Simulation summary

elpasolite Cs2LiYCl6 in Fm-3m by r2SCAN+rVV10 => square root of the per-axis mean-square displacement (MSD) of Cs at 298 K 0.150 angstrom, square root of the per-axis mean-square displacement (MSD) of Li at 298 K 0.174 angstrom, square root of the per-axis mean-square displacement (MSD) of Y at 298 K 0.107 angstrom, square root of the per-axis mean-square displacement (MSD) of Cl at 298 K 0.149 angstrom
beta-CrPO4 by r2SCAN+U => square root of the per-axis mean-square displacement (MSD) of Cr at 298 K 0.057 angstrom, square root of the per-axis mean-square displacement (MSD) of P at 298 K 0.055 angstrom, square root of the per-axis mean-square displacement (MSD) of O at 298 K 0.071 angstrom
F1 O2 Sb1 in C2/c by r2SCAN => square root of the per-axis mean-square displacement (MSD) of Sb at 298 K 0.059 angstrom, square root of the per-axis mean-square displacement (MSD) of O at 298 K 0.085 angstrom, square root of the per-axis mean-square displacement (MSD) of F at 298 K 0.091 angstrom
Mg1 S2 in Pa-3 by r2SCAN => square root of the per-axis mean-square displacement (MSD) of Mg at 298 K 0.096 angstrom, square root of the per-axis mean-square displacement (MSD) of S at 298 K 0.086 angstrom
As2 Rh1 in P2_1/c by r2SCAN => square root of the per-axis mean-square displacement (MSD) of Rh at 298 K 0.055 angstrom, square root of the per-axis mean-square displacement (MSD) of As at 298 K 0.063 angstrom
Ba1 Ga2 Te4 in P4/nbm by r2SCAN+rVV10 => square root of the per-axis mean-square displacement (MSD) of Ba at 298 K 0.132 angstrom, square root of the per-axis mean-square displacement (MSD) of Ga at 298 K 0.120 angstrom, square root of the per-axis mean-square displacement (MSD) of Te at 298 K 0.120 angstrom
ScGaAl2S6 in C2/c by r2SCAN => square root of the per-axis mean-square displacement (MSD) of Sc at 298 K 0.099 angstrom, square root of the per-axis mean-square displacement (MSD) of Ga at 298 K 0.131 angstrom, square root of the per-axis mean-square displacement (MSD) of Al at 298 K 0.092 angstrom, square root of the per-axis mean-square displacement (MSD) of S at 298 K 0.100 angstrom
T′-Nd2CuO4 in I4/mmm by r2SCAN => square root of the per-axis mean-square displacement (MSD) of Nd at 298 K 0.068 angstrom, square root of the per-axis mean-square displacement (MSD) of Cu at 298 K 0.068 angstrom, square root of the per-axis mean-square displacement (MSD) of O at 298 K 0.084 angstrom
Ba2 Mn1 O6 Te1 in Fm-3m by r2SCAN+U => square root of the per-axis mean-square displacement (MSD) of Ba at 298 K 0.076 angstrom, square root of the per-axis mean-square displacement (MSD) of Mn at 298 K 0.072 angstrom, square root of the per-axis mean-square displacement (MSD) of Te at 298 K 0.053 angstrom, square root of the per-axis mean-square displacement (MSD) of O at 298 K 0.089 angstrom
ordered Hg0.5Zn0.5Te in Pmn2_1 by r2SCAN+rVV10 => square root of the per-axis mean-square displacement (MSD) of Hg at 298 K 0.203 angstrom, square root of the per-axis mean-square displacement (MSD) of Zn at 298 K 0.148 angstrom, square root of the per-axis mean-square displacement (MSD) of Te at 298 K 0.143 angstrom
Ce1 Cl1 O1 in P4/nmm by r2SCAN+U => square root of the per-axis mean-square displacement (MSD) of Ce at 298 K 0.075 angstrom, square root of the per-axis mean-square displacement (MSD) of O at 298 K 0.084 angstrom, square root of the per-axis mean-square displacement (MSD) of Cl at 298 K 0.108 angstrom
ordered BaTe0.75Se0.25 in Pmmm by r2SCAN+rVV10 => square root of the per-axis mean-square displacement (MSD) of Ba at 298 K 0.112 angstrom, square root of the per-axis mean-square displacement (MSD) of Te at 298 K 0.111 angstrom, square root of the per-axis mean-square displacement (MSD) of Se at 298 K 0.118 angstrom
Be1 F4 K1 Li1 in P6_3 by r2SCAN => square root of the per-axis mean-square displacement (MSD) of K at 298 K 0.144 angstrom, square root of the per-axis mean-square displacement (MSD) of Li at 298 K 0.131 angstrom, square root of the per-axis mean-square displacement (MSD) of Be at 298 K 0.116 angstrom, square root of the per-axis mean-square displacement (MSD) of F at 298 K 0.177 angstrom
Al6 Hf6 N1 in Fd-3m by r2SCAN => square root of the per-axis mean-square displacement (MSD) of Hf at 298 K 0.060 angstrom, square root of the per-axis mean-square displacement (MSD) of Al at 298 K 0.071 angstrom, square root of the per-axis mean-square displacement (MSD) of N at 298 K 0.070 angstrom
FeBO3 in Pnma by r2SCAN+U => square root of the per-axis mean-square displacement (MSD) of Fe at 298 K 0.064 angstrom, square root of the per-axis mean-square displacement (MSD) of B at 298 K 0.066 angstrom, square root of the per-axis mean-square displacement (MSD) of O at 298 K 0.072 angstrom
SrGeSeO6 in P312 by r2SCAN => square root of the per-axis mean-square displacement (MSD) of Sr at 298 K 0.083 angstrom, square root of the per-axis mean-square displacement (MSD) of Ge at 298 K 0.064 angstrom, square root of the per-axis mean-square displacement (MSD) of Se at 298 K 0.060 angstrom, square root of the per-axis mean-square displacement (MSD) of O at 298 K 0.080 angstrom
Ga2 P4 Sr3 in C2/c by r2SCAN => square root of the per-axis mean-square displacement (MSD) of Sr at 298 K 0.107 angstrom, square root of the per-axis mean-square displacement (MSD) of Ga at 298 K 0.090 angstrom, square root of the per-axis mean-square displacement (MSD) of P at 298 K 0.092 angstrom
Cd4SeS3 in R3m by r2SCAN+rVV10 => square root of the per-axis mean-square displacement (MSD) of Cd at 298 K 0.144 angstrom, square root of the per-axis mean-square displacement (MSD) of Se at 298 K 0.136 angstrom, square root of the per-axis mean-square displacement (MSD) of S at 298 K 0.126 angstrom
Co1 Cu1 Ga1 O4 in Imma by r2SCAN+U => square root of the per-axis mean-square displacement (MSD) of Cu at 298 K 0.060 angstrom, square root of the per-axis mean-square displacement (MSD) of Co at 298 K 0.068 angstrom, square root of the per-axis mean-square displacement (MSD) of Ga at 298 K 0.063 angstrom, square root of the per-axis mean-square displacement (MSD) of O at 298 K 0.070 angstrom
Ca1 Cl2 O4 in Ccce by r2SCAN+rVV10 => square root of the per-axis mean-square displacement (MSD) of Ca at 298 K 0.099 angstrom, square root of the per-axis mean-square displacement (MSD) of Cl at 298 K 0.104 angstrom, square root of the per-axis mean-square displacement (MSD) of O at 298 K 0.115 angstrom
Ca2 In1 N1 in Cmcm by r2SCAN => square root of the per-axis mean-square displacement (MSD) of Ca at 298 K 0.089 angstrom, square root of the per-axis mean-square displacement (MSD) of In at 298 K 0.146 angstrom, square root of the per-axis mean-square displacement (MSD) of N at 298 K 0.091 angstrom
Bi2 Mg4 O9 in P-3c1 by r2SCAN => square root of the per-axis mean-square displacement (MSD) of Bi at 298 K 0.058 angstrom, square root of the per-axis mean-square displacement (MSD) of Mg at 298 K 0.072 angstrom, square root of the per-axis mean-square displacement (MSD) of O at 298 K 0.074 angstrom
inverse perovskite Sr3GeO in Pnma by r2SCAN+rVV10 => square root of the per-axis mean-square displacement (MSD) of Sr at 298 K 0.110 angstrom, square root of the per-axis mean-square displacement (MSD) of Ge at 298 K 0.108 angstrom, square root of the per-axis mean-square displacement (MSD) of O at 298 K 0.091 angstrom
Ba1 In2 Te4 in Cccm by r2SCAN+rVV10 => square root of the per-axis mean-square displacement (MSD) of Ba at 298 K 0.134 angstrom, square root of the per-axis mean-square displacement (MSD) of In at 298 K 0.132 angstrom, square root of the per-axis mean-square displacement (MSD) of Te at 298 K 0.129 angstrom
Bi2 Cl3 Fe1 O7 Se2 in P2_1/m by r2SCAN+U+rVV10 => square root of the per-axis mean-square displacement (MSD) of Bi at 298 K 0.108 angstrom, square root of the per-axis mean-square displacement (MSD) of Fe at 298 K 0.087 angstrom, square root of the per-axis mean-square displacement (MSD) of Se at 298 K 0.089 angstrom, square root of the per-axis mean-square displacement (MSD) of Cl at 298 K 0.129 angstrom, square root of the per-axis mean-square displacement (MSD) of O at 298 K 0.106 angstrom
O7 P2 V1 in Fdd2 by r2SCAN+U => square root of the per-axis mean-square displacement (MSD) of V at 298 K 0.088 angstrom, square root of the per-axis mean-square displacement (MSD) of P at 298 K 0.082 angstrom, square root of the per-axis mean-square displacement (MSD) of O at 298 K 0.114 angstrom
Ba3 Cr1 N3 in P6_3/m by r2SCAN => square root of the per-axis mean-square displacement (MSD) of Ba at 298 K 0.107 angstrom, square root of the per-axis mean-square displacement (MSD) of Cr at 298 K 0.094 angstrom, square root of the per-axis mean-square displacement (MSD) of N at 298 K 0.115 angstrom
Ba1 Sn1 Sr1 in Pnma by r2SCAN => square root of the per-axis mean-square displacement (MSD) of Ba at 298 K 0.139 angstrom, square root of the per-axis mean-square displacement (MSD) of Sr at 298 K 0.125 angstrom, square root of the per-axis mean-square displacement (MSD) of Sn at 298 K 0.121 angstrom
Mg1 P2 in Pna2_1 by r2SCAN => square root of the per-axis mean-square displacement (MSD) of Mg at 298 K 0.110 angstrom, square root of the per-axis mean-square displacement (MSD) of P at 298 K 0.102 angstrom
C6 Fe1 Mn2 N6 in P-31m by r2SCAN => square root of the per-axis mean-square displacement (MSD) of Mn at 298 K 0.096 angstrom, square root of the per-axis mean-square displacement (MSD) of Fe at 298 K 0.078 angstrom, square root of the per-axis mean-square displacement (MSD) of C at 298 K 0.095 angstrom, square root of the per-axis mean-square displacement (MSD) of N at 298 K 0.115 angstrom
Al2 O4 Sn1 in Ama2 by r2SCAN => square root of the per-axis mean-square displacement (MSD) of Al at 298 K 0.079 angstrom, square root of the per-axis mean-square displacement (MSD) of Sn at 298 K 0.092 angstrom, square root of the per-axis mean-square displacement (MSD) of O at 298 K 0.099 angstrom
Cu3 La1 S3 in R-3 by r2SCAN => square root of the per-axis mean-square displacement (MSD) of La at 298 K 0.085 angstrom, square root of the per-axis mean-square displacement (MSD) of Cu at 298 K 0.125 angstrom, square root of the per-axis mean-square displacement (MSD) of S at 298 K 0.092 angstrom